First-principles data

## Hg2Mg4Te3S3 in P1
HSE06 results
mean interatomic distance between sulfur and its 4 nearest neighbouring atoms: 2.530 angstrom

## Hg2OS in Cm
r2SCAN results
mean interatomic distance between sulfur and its 4 nearest neighbouring atoms: 2.591 angstrom

## Ga2Li2Se3S in C2
r2SCAN results
mean interatomic distance between sulfur and its 4 nearest neighbouring atoms: 2.367 angstrom
mean interatomic distance between selenium and its 4 nearest neighbouring atoms: 2.478 angstrom

## ordered ZnS0.75Te0.25 in Cm
r2SCAN results
mean interatomic distance between sulfur and its 4 nearest neighbouring atoms: 2.372 angstrom

## ZnHg3Se2STe in Cm
r2SCAN results
mean interatomic distance between sulfur and its 4 nearest neighbouring atoms: 2.549 angstrom
mean interatomic distance between selenium and its 4 nearest neighbouring atoms: 2.639 angstrom

## Al2Cu2SeSTe2 in C2
r2SCAN results
mean interatomic distance between sulfur and its 4 nearest neighbouring atoms: 2.313 angstrom
mean interatomic distance between selenium and its 4 nearest neighbouring atoms: 2.471 angstrom

## Cu2ZnGeTe2S2 in Fmm2
r2SCAN results
mean interatomic distance between sulfur and its 4 nearest neighbouring atoms: 2.338 angstrom

## Cd4Zn2Se2TeS3 in P1
HSE06 results
mean interatomic distance between sulfur and its 4 nearest neighbouring atoms: 2.512 angstrom

## AlAuSeS in P2
HSE06 results
mean interatomic distance between sulfur and its 4 nearest neighbouring atoms: 2.415 angstrom
mean interatomic distance between selenium and its 4 nearest neighbouring atoms: 2.517 angstrom

## Sc2Te2S in C2/c
r2SCAN results
mean interatomic distance between sulfur and its 4 nearest neighbouring atoms: 2.660 angstrom
mean interatomic distance between tellurium and its 4 nearest neighbouring atoms: 2.917 angstrom

## InCd2NaSe3S in Cm
r2SCAN results
mean interatomic distance between sulfur and its 4 nearest neighbouring atoms: 2.578 angstrom
mean interatomic distance between selenium and its 4 nearest neighbouring atoms: 2.684 angstrom

## Mg6TeS5 in Pm
r2SCAN results
mean interatomic distance between sulfur and its 4 nearest neighbouring atoms: 2.474 angstrom
mean interatomic distance between tellurium and its 4 nearest neighbouring atoms: 2.704 angstrom

## SiS2F5 in C2/m
r2SCAN+D3(BJ) results
mean interatomic distance between sulfur and its 4 nearest neighbouring atoms: 2.415 angstrom

## SnCdCuAgSe3S in P1
r2SCAN results
mean interatomic distance between sulfur and its 4 nearest neighbouring atoms: 2.453 angstrom

## In2HgCu2Se3S2 in Cm
r2SCAN results
mean interatomic distance between sulfur and its 4 nearest neighbouring atoms: 2.403 angstrom
mean interatomic distance between selenium and its 4 nearest neighbouring atoms: 2.583 angstrom

## Zn4Se2STe in Cm
r2SCAN results
mean interatomic distance between sulfur and its 4 nearest neighbouring atoms: 2.390 angstrom
mean interatomic distance between selenium and its 4 nearest neighbouring atoms: 2.468 angstrom

## GaCd2AgSeS3 in Cm
r2SCAN results
mean interatomic distance between sulfur and its 4 nearest neighbouring atoms: 2.488 angstrom
mean interatomic distance between selenium and its 4 nearest neighbouring atoms: 2.592 angstrom

## ZnHg2PbTeS3 in Pmm2
r2SCAN results
mean interatomic distance between sulfur and its 4 nearest neighbouring atoms: 2.639 angstrom

## Y4Te3Se2S2 in C2
r2SCAN results
mean interatomic distance between sulfur and its 4 nearest neighbouring atoms: 2.781 angstrom
mean interatomic distance between selenium and its 4 nearest neighbouring atoms: 2.805 angstrom

## CdCu2SiTe3S in Cm
HSE06 results
mean interatomic distance between sulfur and its 4 nearest neighbouring atoms: 2.363 angstrom
mean interatomic distance between tellurium and its 4 nearest neighbouring atoms: 2.645 angstrom

## ordered Hg0.25Zn0.75S in Cm
HSE06 results
mean interatomic distance between sulfur and its 4 nearest neighbouring atoms: 2.406 angstrom

## TlHg2LiSeS3 in Cm
r2SCAN results
mean interatomic distance between sulfur and its 4 nearest neighbouring atoms: 2.533 angstrom
mean interatomic distance between selenium and its 4 nearest neighbouring atoms: 2.636 angstrom